Calculations on the (11-20) face of CuPt-ordered Ga2PAs (5.9 Å thin film) with DFT-LDA yield a specific surface energy of 0.92 J m-2.
With PET-OMat-S (machine-learned potential), we obtain for the (11-20) face of BaZnSi in P63/mmc (8.6 Å thin film) a specific surface energy of 0.66 J m-2.
With DFT-LDA, we obtain for the (100) face of MgAgCu2 in I4/mmm (7.7 Å thin film) (remark: doubtful: it includes the strain energy of another functional's geometry) a specific surface energy of 1.53 J m-2.
With r2SCAN meta-GGA, we obtain for the (001) face of GaTaO4 in C2/m (6.4 Å thin film) a specific surface energy of 0.56 J m-2.
With SevenNet-l3i5 (machine-learned potential), we obtain for the (110) face of Mg2Si3O8 in C2/m (14.2 Å thin film) a specific surface energy of 1.21 J m-2.
Calculations on the (010) face of imiterite (Ag2HgS2) in P21/c (3.9 Å thin film) with DFT (PBEsol) yield a specific surface energy of 0.57 J m-2.
Calculations on the (11-20) face of Mo2CSi in P-6m2 (8.9 Å thin film) with r²SCAN+SOC yield a specific surface energy of 2.49 J m-2.
Calculations on the (010) face of Y2PtSi in Amm2 (4.0 Å thin film) with r²SCAN+SOC yield a specific surface energy of 1.36 J m-2.